GaAs (F-43m) with F on 3.12% of the As sites (6.9×10²⁰ cm⁻³) (periodically arranged neutral dopants, cell fixed to the undoped r2SCAN one, site point group mm2, spin-orbit interaction omitted) was studied in TASK on r2SCAN geometries (remark: not checked against measurements), where its position of the L conduction-band minimum relative to E_c before doping equals 0.337 eV and its doping shift ΔE_L − ΔE_c of the CB valley at L relative to the band edge equals -0.110 eV. Within TASK on r2SCAN geometries, heavily manganese-doped SiGe (F-43m, 1.5×10²¹ dopant atoms/cm³ on 6.25% of the germanium sites) (long-range-ordered alloy, regularly spaced neutral dopants, constrained to the pristine r2SCAN cell, no SO coupling) (remark: not checked against measurements; its carriers are neither clearly free nor bound) is found to have a position of the L conduction-band minimum relative to E_c before doping of 0.541 eV. Within TASK on r2SCAN geometries, heavily tellurium-doped GaP (F-43m, 1.5×10²¹ dopant atoms/cm³ on 6.25% of the phosphorus sites) (periodically repeated neutral dopants, lattice constants fixed at the undoped r2SCAN values, no SOC) (remark: not checked against measurements) is found to have a position of the L conduction-band minimum relative to E_c before doping of 0.239 eV, a doping shift ΔE_L − ΔE_c of the CB valley at L relative to the band edge of 0.093 eV, a Γ-valley energy relative to the conduction band minimum in the undoped host of 0.808 eV and a Gamma-valley energy shift with respect to the CB edge due to doping of 0.179 eV. GaSb (F-43m) with Bi replacing 3.12% of the Sb atoms (5.5×10²⁰ cm⁻³) (ordered neutral dopants, r2SCAN+rVV10 lattice parameters of the pristine host, spin-orbit coupling neglected) was studied in TASK on r2SCAN geometries (remark: not checked against measurements), where its position of the L conduction-band minimum relative to E_c before doping equals 0.225 eV, its doping shift ΔE_L − ΔE_c of the CB valley at L relative to the band edge equals 0.019 eV, its E_c(0.81 ΓX) − E_CBM in the undoped host equals 0.684 eV and its change with doping in the height above the conduction band edge of the valley lying 0.81 of the way from Γ to X equals 0.037 eV. SiGe (F-43m) with Zn replacing 3.12% of the Si atoms (7.3×10²⁰ cm⁻³) (long-range-ordered alloy, regularly spaced neutral dopants, constrained to the pristine r2SCAN cell, no SO coupling) was studied in HSE06 on r2SCAN geometries (remark: not checked against measurements), where its position of the L conduction-band minimum relative to E_c before doping equals 0.427 eV and its doping shift ΔE_L − ΔE_c of the CB valley at L relative to the band edge equals 0.015 eV.